Computed values

trigonal barium calcium phosphide (BaCa2P2) (P-3m1, trigonal), (10-11) surface, 7.2 Å film / r²SCAN+D3(BJ)-ATM+SOC (remark: doubtful: it includes the strain energy of another functional's geometry) / specific surface energy 0.59 J/m^2
Fe4Al3Si (P4/mmm), (110) surface, 4.0 Å film / PET-OMat-S (machine-learned potential) / specific surface energy 1.75 J/m^2
rhombohedral ordered Cd0.25Zn0.75Se0.5Te0.5(11-20) (R3m, rhombohedral), 10.5 Å film / r²SCAN+D4 / specific surface energy 0.41 J/m^2
Sr (Im-3m), (111) surface, 5.4 Å film / r²SCAN / specific surface energy 0.41 J/m^2
tetragonal intermetallic Mg3HfAu4(110) (P4/mmm, tetragonal), 6.9 Å film / r²SCAN+SOC (remark: doubtful: it includes the strain energy of another functional's geometry) / specific surface energy 1.10 J/m^2
GdO2 (C2/m), (010) surface, 7.8 Å film / HISS (remark: doubtful: it includes the strain energy of another functional's geometry) / specific surface energy 1.33 J/m^2
tetragonal Rb3O4F(100) (I4/mmm, tetragonal), 10.1 Å film / SevenNet-l3i5 (machine-learned potential) / specific surface energy 0.28 J/m^2
tetragonal intermetallic Ta2MoCo(110) (P4/mmm, tetragonal), 6.7 Å film / EAM (force field) / specific surface energy 2.16 J/m^2
tetragonal calcium magnesium germanide (CaMgGe) (P4/nmm, tetragonal), (001) surface, 14.6 Å film / BEEF-vdW (remark: doubtful: it includes the strain energy of another functional's geometry) / specific surface energy 0.54 J/m^2
orthorhombic hafnium nickel germanide (Hf3NiGe2) (Pnma, orthorhombic), (100) surface, 10.6 Å film / HSE (remark: doubtful: it includes the strain energy of another functional's geometry) / specific surface energy 1.95 J/m^2
orthorhombic intermetallic Au8AgIn2(001) (Immm, orthorhombic), 11.8 Å film / PET-MAD-S 1.6 (machine-learned potential) / specific surface energy 0.90 J/m^2
tetragonal barium magnesium copper arsenide (BaMgCuAs2) (I-4m2, tetragonal), (100) surface, 8.4 Å film / mBEEF (remark: doubtful: it includes the strain energy of another functional's geometry) / specific surface energy 0.64 J/m^2
orthorhombic zirconium cobalt silicide (ZrCoSi3) (Cmmm, orthorhombic), (100) surface, 5.7 Å film / GGA-PBEsol / specific surface energy 2.10 J/m^2
Mo5Pt4 (I4/mmm), (110) surface, 17.7 Å film / optPBE-vdW (remark: doubtful: it includes the strain energy of another functional's geometry) / specific surface energy 2.19 J/m^2
orthorhombic intermetallic Pd4Au5(010) (Immm, orthorhombic), 8.5 Å film / PET-OMat-S (machine-learned potential) / specific surface energy 1.36 J/m^2
AuSnAs (P3m1), (11-20) surface, 3.9 Å film / r²SCAN / specific surface energy 0.55 J/m^2
orthorhombic barium gallium selenide (Ba2GaSe) (Cmcm, orthorhombic), (001) surface, 4.5 Å film / r²SCAN / specific surface energy 0.52 J/m^2
CoPSe (Pca21), (100) surface, 11.0 Å film / TM (remark: doubtful: it includes the strain energy of another functional's geometry) / specific surface energy 1.37 J/m^2
tetragonal hafnium titanium silicide (HfTi2Si2) (P4/mbm, tetragonal), (101) surface, 9.0 Å film / r²SCAN / specific surface energy 2.44 J/m^2
CaAuZn2 (Cmcm), (001) surface, 10.2 Å film / GGA-PBEsol / specific surface energy 1.02 J/m^2
hexagonal rubidium vanadium bromide (RbVBr3) (P63/mmc, hexagonal), (10-10) surface, 19.0 Å film / GGA-PBEsol / specific surface energy 0.09 J/m^2
trigonal barium bismuth oxide (BaBi2O6) (P-31m, trigonal), (11-20) surface, 8.4 Å film / MACE-MPA-0 (machine-learned potential) / specific surface energy 0.75 J/m^2
tetragonal ordered BaSe0.5Te0.5(110) (P4/mmm, tetragonal), 13.5 Å film / HSE / specific surface energy 0.25 J/m^2
rhombohedral ordered Hf0.5Ti0.5VN2(11-20) (R3m, rhombohedral), 6.0 Å film / HSE (remark: doubtful: it includes the strain energy of another functional's geometry) / specific surface energy 2.21 J/m^2